TiSiO4 (Cmmm) (on the lattice of GeSiO4) was studied in QSGW, where its calculated smallest direct gap equals 3.958 eV. RbTaP2O8 (C2/m) was studied in PET-OMAD-S (machine-learned potential), where its volume equals 16.1 Å³ per atom. Sn6NO (No. 148) was studied in PBEsol, where its density of states within about 0.2 eV of the Fermi level equals 0.560 states/eV per atom, its elastic constant C11 equals 77.17 GPa, its elastic constant C12 equals 66.33 GPa, its elastic constant C13 equals 59.19 GPa, its elastic constant C33 equals 74.58 GPa and its elastic constant C44 equals -5.69 GPa. Ir3Si (No. 140) (+1.5% biaxial strain in the (001) plane) was studied in PBEsol, where its volume equals 13.8 Å³ per atom. Within optB88-vdW, Co3Zn2B2 (No. 65) (no spin) (remark: doubtful: the average over energy may be far from the value at the Fermi level itself, and can even change the other way) is found to have a density of states within about 0.4 eV of the Fermi level of 0.787 states/eV per atom. K2PbCl4 (No. 12) was studied in PBEsol, where its lowest optical phonon at the zone centre (negative if imaginary) equals 49.66 cm⁻¹, its mean electronic relative permittivity equals 3.118 and its long-wavelength refractive index (mean over directions) equals 1.766. LaMn2Ge2N (No. 65) was studied in PET-OMat-S (machine-learned potential), where its volume equals 15.9 Å³ per atom. CsRbSnI6 (No. 119) was studied in vdW-DF2, where its volume equals 48.0 Å³ per atom. TaMoSi2C4 (No. 156) (P3m1 order with 10% unlike pairs) was studied in HSE06, where its density of states within about 0.4 eV of the Fermi level equals 0.240 states/eV per atom. As4SO7 (P-1) was studied in HSE06+D3(BJ), where its calculated band gap equals 4.14 eV. Within HSE06, M'-LuTaO4 (No. 13) (-0.75% biaxial strain in the (010) plane) is found to have an extinction coefficient at 589 nm of 0.000. Zr6GaP2 (No. 189) was studied in r²SCAN+SOC (remark: doubtful: the average over energy may be far from the value at the Fermi level itself, and can even change the other way), where its density of states within about 0.2 eV of the Fermi level equals 0.302 states/eV per atom.